Computed values

chalcopyrite copper gallium ditelluride (temperature: 600, bands: hse06, carriers: holes, doping: 19) was studied in derived from AMSET without the carriers' screening of phonons (r2SCAN's bands fitted to HSE06's, with spin-orbit coupling), and from the phonons' Boltzmann equation (r2SCAN), where its peak figure of merit with holes at 600 K for the lattice scaled from 300 K equals 0.271. Within HSE06 with spin-orbit coupling, CdGa4Sb4Se in R3m is found to have an overall share of the conduction edge's spins on one axis in HSE06 of 50 %, an excess of the least direct gap over the band gap with spin-orbit coupling in HSE06 of 0.00 eV, a valley splitting of the valence edge in HSE06 of 0.000 meV, a share of Rashba's pattern in the conduction edge's spins in HSE06 of 100 % and a share of Rashba's pattern in the valence edge's spins in HSE06 of 0.00 %. Within r2SCANh, wurtz-stannite CdCu2SiSe4 is found to have a volume of 22 Å³ per atom. the NiTi2Zr(021) surface in #63 (no spin) was studied in DFT-r2SCAN, where its surface energy equals 2.1 J/m². Zr4HfC4 in #87 was studied in a learned potential, quasi-harmonic to first order, on a structure that the potential relaxed and DFT didn't, where its mean linear thermal expansion at 300 K by a learned potential equals 5.1 10⁻⁶/K, its mean linear thermal expansion from 300 to 1000 K by a learned potential equals 6.0 10⁻⁶/K, its mean Grüneisen parameter at 300 K by a learned potential equals 1.32, its thermal pressure coefficient at 300 K by a learned potential equals 2.95 MPa/K, its thermal expansion along a at 300 K by a learned potential equals 5.0 10⁻⁶/K and its thermal expansion along b at 300 K by a learned potential equals 5.0 10⁻⁶/K. CuRhZr in #62 was studied in DFT-r2SCAN, where its energy of formation equals -0.5 eV per atom. Within vdW-DF3-opt2, CuAsTe in #62 is found to have a density of 5.92 g/cm³, an energy above competing phases of 20 meV/atom and a states at Fermi level of 0.21 per eV per atom. Within perturbation theory (r2SCAN), hexagonal gallium monotelluride in #194 is found to have an electronic permittivity, as AMSET was given it of 8.4. Fe3HoGe2 in #194 was studied in DFT-r2SCAN, where its energy of formation equals -0.4 eV per atom. chalcopyrite zinc silicon diarsenide was studied in evGW0 from r2SCAN, where its least direct gap by evGW0 equals 1.98 eV. As measured, ZnSiAs2 (I-42d) has a smallest direct gap of 2.13 eV (chalcopyrite, 300 K, A transition, pseudodirect material). rhombohedral cadmium metastannate was studied in rev-vdW-DF2, where its net moment equals 0.0 μB per atom. Within DFT-r2SCAN, Ti6MoCo5 in Immm is found to have a shear modulus of 87 GPa and a Young's modulus of 221 GPa. Within r2SCAN+rVV10, the (110) surface of Hf3GeO8 in I-42m is found to have a surface energy of 1.9 J/m². Within isotropic Eliashberg theory in PBEsol, Sc5SeS4 in #166 is found to have a superconducting temperature by isotropic Eliashberg theory of 5.2 K. The (10-17) surface of NaBiS2 in R-3m was studied in r2SCAN+rVV10, where its surface energy equals 0.5 J/m². Within ensemble Monte Carlo (on r2SCAN's valleys corrected by HSE06), CuAu-ordered AlGaAs2 in #115 (bands: hse06, direction: fastest, kelvin: 300, field: 100, length: 50) is found to have a maximum drift velocity of electrons of 1.20 10⁷ cm/s, a field at which electrons reach 90% of their maximum velocity of 11 kV/cm, a fall of the electrons' velocity between the field of its maximum and twice that field of 9 %, a drift velocity of electrons at 100 kV/cm of 0.99 10⁷ cm/s, a mean energy of electrons at 100 kV/cm of 0.373 eV and a mean velocity of electrons over their first 50 nm at 100 kV/cm of 1.88 10⁷ cm/s.